Crystal & Symmetry & System & lab value & Method & Remark & Result \\
\hline
BaSnO3 & Cmcm & - & BaSnO3 (cubic perovskite, Pm-3m): highest zone-centre phonon = 723 cm⁻¹ (single crystal, LO3 mode, flux-grown, far-IR spectroscopy) & r2SCAN & without LO-TO splitting & highest optical phonon frequency at Γ 789 cm⁻¹ \\
orthorhombic RhAl₃ & Pmmn, orthorhombic & - & - & WC & - & electronic density of states near the Fermi level (within about 0.2 eV) 0.117 states/eV per atom \\
orthorhombic TaRh₂ & Cmmm, orthorhombic & -0.8% biaxial strain in the (001) plane & - & rVV10 & - & electronic density of states near the Fermi level (within about 0.2 eV) 0.514 states/eV per atom \\
monoclinic NaLuAs₂O₇ & C2, monoclinic & on the lattice of NaScAs2O7 & - & r²SCAN+D3(BJ) & - & one-third of the trace of the high-frequency dielectric tensor 3.025; mean long-wavelength refractive index 1.739 \\
monoclinic Bi₂S₂Te & C2/m, monoclinic & -0.75% uniaxial strain along [100] & - & rev-vdW-DF2 & - & V/N 29.3 Å³/atom \\
rhombohedral Ba₃NiO₄ & R-3c, rhombohedral & +2.4% uniaxial strain along [11-20], other dimensions held & - & HSE06 & - & largest local magnetic moment (spin contribution) 1.526 μ_B; strain energy per atom 4.214 meV/atom; longitudinal stress in uniaxial tension (+) or compression (−) 2.900 GPa \\
rhombohedral NaIH₆ & R-3m, rhombohedral & - & - & r2SCAN & - & static k value 12.6 \\
monoclinic Ca₃Mg₃N₄ & C2, monoclinic & - & - & r²SCAN+D4 & doubtful & static k value 19.2 \\